DFT results

rev-vdW-DF2 gives CH2CHCH2-precovered Rh(111) (1.9 CH2CHCH2 per nm²) with adsorbed Rh(CH2CHCH2)3 (1.57 nm² surface supercell) a shortest interfacial C–Rh bond, adsorbate C to surface Rh of 2.15 Å, a shortest interfacial H–Rh bond, adsorbate H to surface Rh of 1.96 Å, a maximum Rh-C bond length within the adsorbate of 2.23 Å and a longest C-C bond length in the adsorbate of 1.47 Å.